First-principles data

According to DFT-r2SCAN, orthorhombic V₂FeRu (Pmma, #51) ((4,4) superlattice) (remark: doubtful) has a N(E) within ~0.4 eV of E_F of 1.003 states/eV per atom, a spin polarisation in the vicinity of the Fermi level of 27.70 % and a largest on-site spin moment of 2.078 μB.